DFT results

[r2SCAN meta-GGA] Ru2TaIn (P4/mmm): imaginary part of the interband dielectric function at 0.5 eV = 28, imaginary part of the interband dielectric function at 0.75 eV = 18, imaginary part of the interband dielectric function at 1 eV = 15, imaginary part of the interband dielectric function at 1.25 eV = 18, imaginary part of the interband dielectric function at 1.5 eV = 17, imaginary part of the interband dielectric function at 2 eV = 23
[r2SCAN meta-GGA] SrAgSn (Imm2): imaginary part of the interband dielectric function at 3 eV = 12, imaginary part of the interband dielectric function at 5 eV = 4.2